Computed values

With SevenNet-l3i5 (machine-learned potential), we obtain for BaScHg2Al2 (space group P-3m1) (remark: without LO-TO splitting) a highest-frequency Γ mode without LO–TO splitting of 215 cm⁻¹. Calculations on Ca3GaO (space group Pm-3m) (+0.8% biaxial strain in the (001) plane) with DFT-PBEsol yield an average DOS within approximately ±0.2 eV of the Fermi level of 0.726 states/eV per atom. Calculations on rhombohedral Ge3 Hf1 N8 Si2 (space group R3m) with PET-OMat-S (machine-learned potential) yield a frequency of the lowest Γ-point optical mode (negative values denote imaginary frequencies) of 131.9 cm⁻¹, an orientation-averaged phonon thermal conductivity at room temperature of 7.962 W/m·K, a lattice contribution to the thermal conductivity normal to the c axis at room temperature of 7.898 W/m·K, a lattice thermal conductivity parallel to c (300 K) of 8.091 W/m·K and a κ$_l$,avg (300 K, no isotope scattering) of 8.071 W/m·K. With rigid-ion Morse (force field), we obtain for trigonal O9 Sr3 Ti2 Zr1 (space group P-3m1) (-2.4% biaxial strain in the (0001) plane) an atomic volume of 12 Å3/atom. With vdW-DF-C09, we obtain for hexagonal Br2 H1 Y1 (space group P6$_3$/mmc) a calculated band gap of 3.4 eV. Calculations on hexagonal Br1 F2 Na1 (space group P6$_3$/mmc) with DFT-PBEsol (remark: doubtful: the cell is unstable against strain in DFT) yield an elastic constant C$_{11}$ of 36.74 GPa, an elastic constant C$_{12}$ of 13.11 GPa, an elastic constant C$_{13}$ of 20.08 GPa, an elastic constant C$_{33}$ of 70.11 GPa and an elastic constant C$_{44}$ of -5.33 GPa. Calculations on chalcopyrite lithium gallium selenide with DFT-PBEsol yield a frequency of the lowest Γ-point optical mode (negative values denote imaginary frequencies) of 66.53 cm⁻¹, an average high-frequency dielectric constant of 5.999, a long-wavelength index of refraction (isotropic average) of 2.449 and a n$_e$ − n$_o$ of 0.097. With BEEF-vdW, we obtain for orthorhombic Cu1 Se3 Sn1 Y1 (space group Ama2) a ΔH$_f$ of -1.0 eV per atom. Calculations on monoclinic Hf7 O4 Zr1 (space group Cm) with DFT (r2SCAN) yield a crystal density of 12.69 g cm⁻³, a mean nearest-neighbour distance of 2.261 Å, a unit cell dimension a of 10.17 Å, a b lattice parameter of 6.328 Å, a c-axis lattice parameter of 7.641 Å and a cell angle beta (conventional cell) of 131.6 °. Calculations on BeCd3SeTe3 (space group P3m1) with DFT-PBEsol yield a frequency of the lowest Γ-point optical mode (negative values denote imaginary frequencies) of 23.51 cm⁻¹. With DFT (r2SCAN), we obtain for orthorhombic Se4 Te1 Zn5 (space group Immm) a crystal density of 6.471 g cm⁻³, a mean nearest-neighbour distance of 2.614 Å, a unit cell dimension a of 3.774 Å, a b lattice parameter of 5.437 Å, a c-axis lattice parameter of 19.27 Å and an average nearest-neighbor distance at the 6-coordinate Zn site of 2.707 Å. With HISS, we obtain for cubic Pt1 S1 Te1 (space group F-43m) a calculated band gap of 1.4 eV. Calculations on monoclinic Al1 Nb4 (space group C2/m) with HSEsol yield a frequency of the lowest Γ-point optical mode (negative values denote imaginary frequencies) of 102.3 cm⁻¹. Calculations on orthorhombic Cd1 Mg3 O4 (space group Cmmm) with BEEF-vdW yield a calculated minimum vertical band gap of 2.557 eV. Calculations on TaNbCo6 (space group P4/mmm) with DFT (r2SCAN) yield a basal-plane resistivity due to electron-phonon scattering at room temperature of 9.894 μΩ·cm, a phonon-limited resistivity along the c axis at room temperature of 10.84 μΩ·cm, an electron-phonon coupling constant λ of 0.174 and an electronic mean free path ℓ at room temperature of 13.04 nm. Calculations on tetragonal Au6 Pd1 Zn1 (space group I4/mmm) (on the lattice of CdPdAu6) with hybrid DFT (HSE06) yield a calculated band gap of 0.0 eV.